First-principles data

Within r2SCAN shifted to the HSE06 gap, CaNbO2N in Pmc2_1 is found to have an onset of direct absorption at 1 per μm of 3.10 eV, a calculated onset above band gap of 0.33 eV, an onset of direct absorption at 10 per μm of 3.43 eV, a direct absorption at 589 nm of 0.00 per μm and an efficiency of an ideal solar cell 0.5 μm thick by direct absorption of 3.2 %. Within r2SCAN+rVV10 shifted to the HSE06 gap, Rb2TmYSe4 in P2/m (remark: 4f levels left out) is found to have an onset of direct absorption at 1 per μm of 3.56 eV, a calculated onset above band gap of 0.81 eV, an onset of direct absorption at 10 per μm of 3.63 eV, a direct absorption at 589 nm of 0.00 per μm and an efficiency of an ideal solar cell 0.5 μm thick by direct absorption of 0.9 %. Within r2SCAN shifted to the HSE06 gap, KLi2PbF8 in P-1 is found to have an onset of direct absorption at 1 per μm of 4.35 eV, a calculated onset above band gap of 0.10 eV, an onset of direct absorption at 10 per μm of 5.34 eV, a direct absorption at 589 nm of 0.00 per μm and an efficiency of an ideal solar cell 0.5 μm thick by direct absorption of 0.0 %. Within r2SCAN shifted to the HSE06 gap, Tl2Ti(IO3)6 in R-3 is found to have an onset of direct absorption at 1 per μm of 3.79 eV, a calculated onset above band gap of 0.04 eV, an onset of direct absorption at 10 per μm of 3.96 eV, a direct absorption at 589 nm of 0.00 per μm and an efficiency of an ideal solar cell 0.5 μm thick by direct absorption of 0.3 %.